Simulation summary

Sc2ZrN(011) slab [Immm, #71], terminated by half a plane of Zr over Sc by r2SCAN => directionally averaged tensile surface stress 1.2 N/m
CaLaPdAu(100) slab [Amm2, #38], terminated by half a plane of CaPd over LaAu by r2SCAN => directionally averaged tensile surface stress 0.6 N/m
Eu5Sn3H [I4/mcm], (102) surface, ending in Eu over Sn by r2SCAN => directionally averaged tensile surface stress 0.1 N/m
Ga4Sb3As [P-43m], (100) surface, ending in half a plane of Sb over 2 Ga by r2SCAN+rVV10 => directionally averaged tensile surface stress 1.3 N/m
cubic Laves phase CaPt2(100) slab, terminated by half a plane of Pt over Ca by r2SCAN => directionally averaged tensile surface stress 1.6 N/m
manganese(III) fluoride(10-1) slab [C2/c, #15], terminated by F over MnF by r2SCAN+U => directionally averaged tensile surface stress 0.4 N/m
Sc3Ru3Ge2B(10-10) slab [P-62m, #189], terminated by Sc over Ge by r2SCAN => directionally averaged tensile surface stress 3.3 N/m
AgCd2InS4(101) slab [I-42m, #121], terminated by half a plane of Ag over S by r2SCAN+rVV10 => directionally averaged tensile surface stress -0.1 N/m
Ca10Al6Ge9(01-12) slab [R-3m, #166], terminated by Al over Ge by r2SCAN => directionally averaged tensile surface stress 0.4 N/m
FePt2 [Cmcm], (131) surface, ending in FePt2 over FePt2 by r2SCAN => directionally averaged tensile surface stress 3.2 N/m
MnCu3(110) slab [Pm-3m, #221], terminated by half a plane of Cu over MnCu by r2SCAN => directionally averaged tensile surface stress 1.5 N/m
TiMn2(10-11) slab [P63/mmc, #194], terminated by half a plane of Mn over TiMn by r2SCAN => directionally averaged tensile surface stress -0.1 N/m